[rev-vdW-DF2] the reaction CHCHCHCHC* + O* → CCHCHCHC* + OH* on Ru(0001): transition-state C–H bond length for the bond being broken = 1.47 Å, hydrogen-oxygen distance in the activated complex (bond being formed) = 1.29 Å, imaginary frequency of the transition state (magnitude, rigid slab) = 1582 cm-1, net Bader charge on the adsorbate in the activated complex = -1.57 e, ZPE difference between transition state and initial state = -0.13 eV